rhodium diarsenide (RhAs2) (space group No. 14) by r²SCAN + spin-orbit coupling -> valence spin splitting 0.00 meV, valence spin splitting coefficient α 0.00 eV Å, conduction spin splitting 0.00 meV, conduction spin splitting coefficient α 0.00 eV Å
MoW2 (space group No. 69) by r2SCAN meta-GGA -> shear modulus 150 GPa, Young's modulus 387 GPa, Poisson ratio 0.29, density 16.2 g/cm³, hydrostatic bulk modulus 304 GPa, universal anisotropy index 0.07
Sc2NbN3 (space group Pnma) by r2SCAN meta-GGA -> absorption of a small sphere in water (400 to 700 nm) 38 μm²/μm³, absorption of a small sphere in water (700 to 1350 nm) 4.4 μm²/μm³
C15H17NO5S2 (space group No. 4) by r²SCAN + spin-orbit coupling -> valence spin splitting 0.00 meV, conduction spin splitting 0.00 meV
AlY4Ge4 (space group No. 12) by r2SCAN meta-GGA -> resistivity times mean free path along worst axis 34.1 ×10⁻¹⁶ Ω m²
InPt2Ca8 (space group No. 12) by r2SCAN meta-GGA (remark: metallic, and in good metals electrons carry most of the heat) -> bulk over shear modulus 3.04, longitudinal sound speed 3.43 km/s, transverse sound speed 1.64 km/s, mean sound speed 1.84 km/s, Debye temperature 175 K, minimum lattice thermal conductivity 0.38 W/(m K)
NiZnBaF7 (space group No. 14) by r²SCAN+U -> formation energy -2.84 eV per atom
Cu3LaO4 (space group No. 223) by r²SCAN+U -> magnetic moment 0.25 μB per atom